First-principles data

gaseous TiH2F2⁺, doublet, rearranged, cation of: difluorodihydridotitanium
functional: ωB97X-D3(BJ)
smallest Ti–H separation: 2.092 Å
smallest Ti–F separation: 1.726 Å